Task: estimate the PW91 result for Zn3Mg2S3Se2 in R3m (remark: doubtful: it includes the strain energy of another functional's geometry).
Answer: formation energy -1.00 eV/atom